When BaPdPtBi2 intermetallic (P21/m) is calculated with r²SCAN+rVV10, the Bader volume averaged over Ba sites is 26.7 Å3, the Bader volume averaged over Pd sites is 22.7 Å3, the Bader volume averaged over Pt sites is 27.2 Å3 and the Bader volume averaged over Bi sites is 26.7 Å3.